At the DFT (r2SCAN) level, metanatrolite (Al2Na2O10Si3) [C2, #5] (remark: signs depend on the cell's orientation) shows a piezoelectric modulus d14 of 4.4 pC/N, a piezoelectric modulus d16 of -6.6 pC/N, a piezoelectric modulus d21 of -6.1 pC/N, a piezoelectric modulus d22 of 0.6 pC/N, a piezoelectric modulus d23 of 4.2 pC/N and a piezoelectric modulus d25 of -3.1 pC/N.
At the DFT (r2SCAN) level, rhombohedral tricalcium silicate [R3m, #160] (at 300 kelvin) shows a median free path of the heat carriers of 12 nm, a median velocity of the phonons responsible for heat conduction of 3.7 km/s and a median lifetime of the phonons responsible for heat conduction of 3.2 ps.
According to r²SCAN+U, CrNbO6V [P4_2nm, #102] has a calculated band-gap energy of 0.94 eV.
At the DFT (r2SCAN) level, NaYP2O7 [P21] shows an enthalpy of formation of -2.87 eV/atom.
According to HSE06 + spin-orbit coupling, n-type carriers in tin monoxide [Pbcm, #57] has a S at carrier concentration 1e+18 cm⁻³ and T = 300 K of -495 μV/K, a S at carrier concentration 1e+19 cm⁻³ and T = 300 K of -300 μV/K, a S at carrier concentration 1e+20 cm⁻³ and T = 300 K of -135 μV/K and a S at carrier concentration 1e+21 cm⁻³ and T = 300 K of -41 μV/K.
According to HSE06 + spin-orbit coupling, n-type carriers in silver diphosphide [P2_1/c, #14] has a highest power factor normalised by the relaxation time at 300 K with a Seebeck coefficient of magnitude no less than 100 microvolts per K of 5.5 ×10¹⁰ W/(m K² s).
According to DFT (r2SCAN), Ba2CuO6Te [I4/mmm, #139] (at 300 kelvin) has a frequency below which phonons contribute 50% of κ_L of 78 cm-1 and a frequency below which phonons contribute 90% of κ_L of 285 cm-1.
At the r²SCAN+U level, Co5O15Sr6 [C2, #5] (at 600 kelvin) shows a κ_lat (a axis) of 2.5 W/(m·K), a κ_lat (b axis) of 1.1 W/(m·K) and a κ_L along c of 1.9 W/(m·K).